Computed values

According to DFT-HSE06, Cd4BeS5 (space group #82) has a magnetic moment of 0.0 μ_B/atom.

At the r2SCAN+rVV10 level, InAlSi2Te6 (space group #146) shows a magnetic moment of 0.0 μ_B/atom.

At the DFT-r2SCAN level, BaLuPd2P2 (space group P63/mmc) shows a magnetic moment of 0.0 μ_B/atom.

At the r2SCAN+rVV10 level, Li2NbAgB4 (space group P-6m2) shows a magnetic moment of 0.0 μ_B/atom.

At the DFT-r2SCAN level, NaGa2AlF6 (space group #225) shows a magnetic moment of 0.0 μ_B/atom.

According to DFT-PBEsol, BaRuHgGe (space group #129) has a magnetic moment of 0.0 μ_B/atom.

At the DFT-r2SCAN level, Sr2Rh2Ir3B4 (space group #69) shows a magnetic moment of 0.0 μ_B/atom.

According to r2SCAN+rVV10, Zn2InAsSe2 (space group #156) has a magnetic moment of 0.0 μ_B/atom.

According to DFT-HSE06, BiZnO3 (space group #146) has a magnetic moment of 0.0 μ_B/atom.

At the r2SCAN+rVV10 level, MoSb2O6 (space group #7) shows a magnetic moment of 0.0 μ_B/atom.

According to r2SCAN+rVV10, Sr2CoH6I (space group R-3m) has a magnetic moment of 0.0 μ_B/atom.

At the r2SCAN+rVV10 level, Pd6TlTe2 (space group #107) shows a magnetic moment of 0.0 μ_B/atom.

According to DFT-r2SCAN, Ta2Ru3RhB4 (space group #1) has a magnetic moment of 0.1 μ_B/atom.

At the DFT-r2SCAN level, LuZrRh2 (space group #225) shows a magnetic moment of 0.0 μ_B/atom.

According to DFT (LDA), ZrTi2Mo2 (space group I4/mmm) has a magnetic moment of 0.0 μ_B/atom.

According to r2SCAN+rVV10, Sr4Sb2O (space group #107) has a magnetic moment of 0.0 μ_B/atom.